amorphous In-Ga-Zn oxide (In:Ga:Zn = 1:1:2), O atom (bonded to 1 In and 2 Zn; 3.90 Å from the defect) at interstitial H (charge +1; as a hydroxyl; nearest metals Ga at 2.5 Å, Zn at 2.6 Å, Ga at 2.7 Å, In at 2.7 Å and In at 2.8 Å)
functional: HSE06 on r²SCAN geometries
remark: such values missed their lab check; a learned potential made the glass; includes a lasting rearrangement of the glass
¹⁷O quadrupole coupling constant (C_Q): 5.51 MHz

amorphous In-Ga-Zn-O (In:Ga:Zn = 3:2:1), O atom (bonded to 1 In and 2 Ga at 1.81 to 2.34 Å), defect-free, quenched sample 8
functional: HSE06 on r²SCAN geometries
remark: such values missed their lab check; a learned potential made the glass
¹⁷O quadrupole coupling constant (C_Q): 5.49 MHz

amorphous In-Ga oxide (In:Ga = 1:5), O atom (bonded to 3 Ga; 3.47 Å from the defect) at an O vacancy (charge +2; the missing O was bonded to 3 Ga; nearest metals Ga at 1.9 Å, Ga at 1.9 Å, Ga at 2.0 Å, Ga at 3.5 Å and Ga at 3.6 Å)
functional: LAK on r²SCAN geometries
remark: such values missed their lab check; a learned potential made the glass
¹⁷O quadrupole coupling constant (C_Q): 5.34 MHz

amorphous In-Ga-Zn-O (In:Ga:Zn = 1:4:1), O atom (bonded to 1 In and 2 Ga; 2.42 Å from the defect) at interstitial H (charge -1; as H on metal; nearest metals Ga at 1.6 Å, Zn at 1.8 Å, Ga at 2.8 Å, Ga at 2.9 Å and Ga at 3.0 Å)
functional: LAK on r²SCAN geometries
remark: such values missed their lab check; a learned potential made the glass; usually not the lowest form at this charge
¹⁷O quadrupole coupling constant (C_Q): 4.07 MHz

amorphous In-Ga-Zn-O (In:Ga:Zn = 4:1:1), O atom (bonded to 1 In, 1 Ga and 2 Zn; 3.61 Å from the defect) at an O vacancy holding one H (charge -1; as H on metal; the missing O was bonded to 2 In, 1 Ga and 1 Zn; nearest metals In at 1.7 Å, Ga at 1.8 Å, Zn at 2.3 Å, In at 2.5 Å and Zn at 3.8 Å)
functional: r2SCAN meta-GGA
remark: such values missed their lab check; a learned potential made the glass; metals trap two of the electrons, and in HSE06 such forms are almost never as stable as charge +1
¹⁷O quadrupole coupling constant (C_Q): -3.06 MHz
electric field gradient asymmetry parameter: 0.70

amorphous In-Ga oxide (In:Ga = 3:1), O atom (bonded to 4 In; 3.57 Å from the defect) at an O vacancy holding one H (charge +1; as H on metal; the missing O was bonded to 4 In; nearest metals In at 1.9 Å, In at 2.3 Å, In at 2.6 Å, In at 2.8 Å and In at 3.3 Å)
functional: r2SCAN meta-GGA
remark: such values missed their lab check; a learned potential made the glass
¹⁷O quadrupole coupling constant (C_Q): -2.71 MHz
electric field gradient asymmetry parameter: 0.52

amorphous In-Ga-Zn oxide (In:Ga:Zn = 2:1:2), O atom (bonded to 2 In, 1 Ga and 1 Zn; 3.13 Å from the defect) at an O vacancy with one H 2.1 Å away (charge -1; as H on metal; the missing O was bonded to 3 In and 1 Zn; the metals nearest to the vacant site are Zn at 1.7 Å, In at 1.7 Å, In at 2.1 Å, In at 2.6 Å and Zn at 3.6 Å)
functional: r2SCAN meta-GGA
remark: such values missed their lab check; a learned potential made the glass; it may ionize in a larger cell; metals trap two of the electrons, and in HSE06 such forms are almost never as stable as charge +1
¹⁷O quadrupole coupling constant (C_Q): -3.45 MHz
electric field gradient asymmetry parameter: 0.45

gallium zinc oxide (amorphous, 5 Ga per 1 Zn), O atom (bonded to 2 Ga and 1 Zn at 1.86 to 2.09 Å), defect-free, quenched sample 6
functional: r2SCAN meta-GGA
remark: such values missed their lab check; a learned potential made the glass
¹⁷O quadrupole coupling constant (C_Q): 5.55 MHz
electric field gradient asymmetry parameter: 0.44

amorphous In-Ga-Zn-O (In:Ga:Zn = 5:1:6), O atom (bonded to 1 In, 1 Ga and 2 Zn; 3.32 Å from the defect) at an O vacancy holding one H (charge +1; as H on metal; the missing O was bonded to 4 Zn; nearest metals Zn at 1.9 Å, Zn at 1.9 Å, Zn at 1.9 Å, Zn at 2.2 Å and Ga at 3.4 Å)
functional: LAK on r²SCAN geometries
remark: such values missed their lab check; a learned potential made the glass
¹⁷O quadrupole coupling constant (C_Q): 2.20 MHz

indium gallium oxide (amorphous, 2 In per 1 Ga), O atom (bonded to 1 In and 2 Ga; 2.94 Å from the defect) at interstitial H (charge -1; as H on metal; nearest metals In at 1.8 Å, In at 2.3 Å, Ga at 2.5 Å, In at 3.2 Å and Ga at 3.5 Å)
functional: HSE06 on r²SCAN geometries
remark: such values missed their lab check; a learned potential made the glass; usually not the lowest form at this charge
¹⁷O quadrupole coupling constant (C_Q): 5.44 MHz

gallium zinc oxide (amorphous, 1 Ga per 1 Zn), O atom (bonded to 1 Ga and 2 Zn; 3.85 Å from the defect) at an O vacancy (charge 0; the missing O was bonded to 2 Ga and 1 Zn; nearest metals Ga at 1.4 Å, Zn at 1.9 Å, Ga at 2.0 Å, Ga at 3.3 Å and Ga at 3.4 Å)
functional: LAK on r²SCAN geometries
remark: such values missed their lab check; a learned potential made the glass
¹⁷O quadrupole coupling constant (C_Q): 4.68 MHz

amorphous In-Ga-Zn-O (In:Ga:Zn = 3:1:1), O atom (bonded to 4 In; 2.64 Å from the defect) at an O vacancy (charge 0; the missing O was bonded to 3 In and 1 Zn; nearest metals In at 2.0 Å, In at 2.1 Å, Zn at 2.5 Å, In at 2.7 Å and Zn at 2.9 Å)
functional: r2SCAN meta-GGA
remark: such values missed their lab check; a learned potential made the glass; it may ionize in a larger cell; the sign means little, as η is near 1
¹⁷O quadrupole coupling constant (C_Q): 2.76 MHz
electric field gradient asymmetry parameter: 0.92

indium zinc oxide (amorphous, 1 In per 1 Zn), O atom (bonded to 1 In and 2 Zn at 1.93 to 2.07 Å), defect-free, quenched sample 7
functional: r2SCAN meta-GGA
remark: such values missed their lab check; a learned potential made the glass
¹⁷O quadrupole coupling constant (C_Q): 5.27 MHz
electric field gradient asymmetry parameter: 0.70

indium zinc oxide (amorphous, 5 In per 1 Zn), O atom (bonded to 3 In and 1 Zn; 2.56 Å from the defect) at an O vacancy (charge +2; the missing O was bonded to 2 In and 1 Zn; nearest metals Zn at 2.1 Å, In at 2.5 Å, In at 2.5 Å, Zn at 2.6 Å and In at 3.4 Å)
functional: HSE06 on r²SCAN geometries
remark: such values missed their lab check; a learned potential made the glass; the sign means little, as η is near 1
¹⁷O quadrupole coupling constant (C_Q): 1.23 MHz

indium zinc oxide (amorphous, 1 In per 5 Zn), O atom (bonded to 4 Zn; 3.57 Å from the defect) at an O vacancy (charge +2; the missing O was bonded to 1 In and 2 Zn; nearest metals In at 2.1 Å, Zn at 2.3 Å, Zn at 2.4 Å, Zn at 3.1 Å and Zn at 3.1 Å)
functional: HSE06 on r²SCAN geometries
remark: such values missed their lab check; a learned potential made the glass
¹⁷O quadrupole coupling constant (C_Q): -2.54 MHz

amorphous In-Ga-Zn-O (In:Ga:Zn = 2:1:1), O atom (bonded to 1 In, 1 Ga and 1 Zn; 3.76 Å from the defect) at an O vacancy (charge +2; the missing O was bonded to 2 In, 1 Ga and 1 Zn; nearest metals In at 2.1 Å, Ga at 2.4 Å, In at 2.7 Å, Zn at 2.7 Å and In at 3.5 Å)
functional: r2SCAN meta-GGA
remark: such values missed their lab check; a learned potential made the glass
¹⁷O quadrupole coupling constant (C_Q): 4.90 MHz
electric field gradient asymmetry parameter: 0.23

amorphous Ga2O3, O atom (bonded to 3 Ga; 2.60 Å from the defect) at an O vacancy holding two H (charge 0; as two H on metals; the missing O was bonded to 3 Ga; nearest metals Ga at 1.9 Å, Ga at 2.2 Å, Ga at 2.6 Å, Ga at 2.7 Å and Ga at 2.9 Å)
functional: r2SCAN meta-GGA
remark: such values missed their lab check; a learned potential made the glass
¹⁷O quadrupole coupling constant (C_Q): 5.98 MHz
electric field gradient asymmetry parameter: 0.21

indium zinc oxide (amorphous, 1 In per 2 Zn), O atom (bonded to 2 In and 2 Zn; 2.64 Å from the defect) at interstitial H (charge -1; as H on metal; nearest metals In at 1.8 Å, Zn at 1.9 Å, Zn at 2.1 Å, In at 2.9 Å and In at 2.9 Å)
functional: LAK on r²SCAN geometries
remark: such values missed their lab check; a learned potential made the glass; usually not the lowest form at this charge
¹⁷O quadrupole coupling constant (C_Q): -2.74 MHz

amorphous In-Ga-Zn-O (In:Ga:Zn = 1:1:4), O atom (bonded to 1 In, 1 Ga and 1 Zn at 1.84 to 2.20 Å), defect-free, quenched sample 6
functional: HSE06 on r²SCAN geometries
remark: such values missed their lab check; a learned potential made the glass
¹⁷O quadrupole coupling constant (C_Q): 3.98 MHz

gallium zinc oxide (amorphous, 1 Ga per 2 Zn), O atom (neighbours Zn at 1.95 Å (which has 3 O), Zn at 1.99 Å (4 O), Ga at 2.06 Å (5 O), Zn at 2.11 Å (5 O); 2.63 Å from the defect) at an O vacancy (charge +2; the missing O was bonded to 4 Zn; nearest metals Zn at 2.2 Å, Zn at 2.6 Å, Zn at 2.8 Å, Ga at 3.1 Å and Zn at 3.3 Å)
functional: r2SCAN meta-GGA
remark: such values missed their lab check; a learned potential made the glass; includes a lasting rearrangement of the glass; the sign means little, as η is near 1
¹⁷O quadrupole coupling constant (C_Q): 2.41 MHz
electric field gradient asymmetry parameter: 0.89

indium gallium oxide (amorphous, 1 In per 2 Ga), O atom (bonded to 3 Ga; 3.05 Å from the defect) at an O vacancy (charge 0; the missing O was bonded to 1 In and 2 Ga; nearest metals Ga at 1.2 Å, In at 2.2 Å, Ga at 2.6 Å, Ga at 2.8 Å and Ga at 3.5 Å)
functional: LAK on r²SCAN geometries
remark: such values missed their lab check; a learned potential made the glass
¹⁷O quadrupole coupling constant (C_Q): 5.38 MHz

amorphous In-Ga-Zn-O (In:Ga:Zn = 4:2:3), O atom (bonded to 3 Ga; to 3 Ga and 1 Zn without the defect; 3.80 Å from the defect) at interstitial H (charge -1; as a hydroxyl; nearest metals Zn at 2.4 Å, In at 2.7 Å, In at 2.8 Å, In at 2.8 Å and Ga at 3.4 Å)
functional: LAK on r²SCAN geometries
remark: such values missed their lab check; a learned potential made the glass; it may ionize in a larger cell; metals trap two of the electrons, and in HSE06 such forms are almost never as stable as charge +1; includes a lasting rearrangement of the glass
¹⁷O quadrupole coupling constant (C_Q): 3.96 MHz

amorphous In-Ga oxide (In:Ga = 1:1), O atom (bonded to 3 Ga at 1.84 to 2.01 Å), defect-free, quenched sample 5
functional: r2SCAN meta-GGA
remark: such values missed their lab check; a learned potential made the glass
¹⁷O quadrupole coupling constant (C_Q): 5.14 MHz
electric field gradient asymmetry parameter: 0.65

amorphous Ga-Zn oxide (Ga:Zn = 1:5), O atom (bonded to 3 Zn; to 1 Ga and 3 Zn without the defect; 1.99 Å from the defect) at an O vacancy (charge +2; the missing O was bonded to 1 Ga and 2 Zn; nearest metals Zn at 1.8 Å, Zn at 1.8 Å, Ga at 2.9 Å, Zn at 3.1 Å and Zn at 3.5 Å)
functional: LAK on r²SCAN geometries
remark: such values missed their lab check; a learned potential made the glass
¹⁷O quadrupole coupling constant (C_Q): 3.48 MHz